{"compound": "AgBiF4", "space_group": "I41md, #109", "system": "Sn at the Bi position (Sn_Bi), on 1 of 4 sublattice sites", "method": "r²SCAN+rVV10", "substitutional energy [eV]": 0.43}
{"compound": "MgY2Te4", "space_group": "C2/m", "method": "LDA", "remark": "doubtful", "electron band mass [m_e]": 0.47}
{"compound": "Hf2ZrTiSe8", "space_group": "P3m1, #156", "system": "neutral Se-site vacancy (V_Se) (site 1 of 8), vs. pure elements, 36 atoms/cell", "method": "BEEF-vdW", "remark": "doubtful: it includes the strain energy of another functional's geometry", "formation energy E_f [eV]": 3.38}
{"compound": "MnFe3Ni2", "space_group": "C2/m, #12", "method": "MACE-MPA-0 (machine-learned potential)", "lowest zone-centre optic mode frequency (negative when imaginary) [cm⁻¹]": 117.3}
{"compound": "double perovskite MgLa2IrO6(010) surface", "system": "11.2 Å thick", "method": "HSE06", "electron affinity (EA) [eV]": 3.84}
{"compound": "Pb3Sn2SeTe4(010) surface", "space_group": "Imm2, #44", "system": "12.6 Å thick", "method": "HSE06", "electron affinity (EA) [eV]": 3.36}
{"compound": "Ti4Fe3RuAl8", "space_group": "P-43m, #215", "method": "PBEsol", "electron band mass [m_e]": 3.30}
{"compound": "MgHf2Ni4Al(10-10) surface", "space_group": "P-3m1, #164", "system": "7.1 Å thick", "method": "HSE06", "calculated band gap [eV]": 0.00}
{"compound": "NaHS", "space_group": "R3m", "system": "(11-20) surface, 15.5 Å film", "method": "HSE06", "vertical distance between the film's topmost and bottommost nuclei [angstrom]": 14.59, "shortest interatomic distance d_min [angstrom]": 1.345}
{"compound": "Mg2HfSnO6", "space_group": "R3", "system": "Lu substituting for Hf, 1 in 4", "method": "HSE06", "remark": "doubtful: the cell isn't fully relaxed", "calculated widest band gap in the vicinity of the Fermi level [eV]": 5.205, "calculated energy separation between the highest filled and lowest empty states [eV]": 0.000, "net magnetic moment of the simulation cell (spin only) [μB]": 1, "largest local magnetic moment (spin contribution) [μB]": 0.146}
{"compound": "Mo4Rh2AlNi", "space_group": "P4/mmm, #123", "method": "HSE06", "calculated band gap [eV]": 0.00}
{"compound": "Mg3Au2Zn2", "space_group": "Cmmm, #65", "method": "optPBE-vdW", "E_form [eV atom⁻¹]": -0.36}